Simulation summary

compound, space group, system, functional, work function [eV]
tetragonal ZrVGe(0 0 1), I4/mmm, -, DFT-r2SCAN, 3.0
orthorhombic ZrRh(0 1 0), Cmcm, -, DFT-r2SCAN, 3.9
hexagonal Laves phase ZrOs2(11-20), -, -, DFT-r2SCAN, 4.5
orthorhombic YRe2SiC(1 1 2), Cmcm, -, r2SCAN+rVV10, 4.3
orthorhombic Nb4As3(0 1 0), Cmcm, -, DFT-r2SCAN, 4.2
rhombohedral Ag6TcF12(0001), R-3, -, DFT-r2SCAN, 6.3
A15 V3Sb(1 1 1), -, -, DFT-r2SCAN, 4.0
Ta6W3Mo, P21/m, (31-1) surface, DFT-r2SCAN, 4.8